crystal; case; method; remark; binding energy of 2 F relative to free atoms (positive = bound), in charge state +1 before and after [eV]; binding energy of 2 F relative to free atoms (positive = bound), in charge state 0 before and after [eV]; energy released on binding 2 free F atoms, EF = E_VBM of GaAs [eV]
an As vacancy with added 2 F near the interface of Al2O3 on As-terminated GaAs(001); 0.7 Å into the GaAs from interface 1, the upper As-terminated (001) face of GaAs against Al2O3; HSE06 hybrid DFT; "one site in one model; the defect moves or rebonds away from this site; includes a wider rearrangement of the stack; not checked against measurements"; 12.76; 11.55; 12.75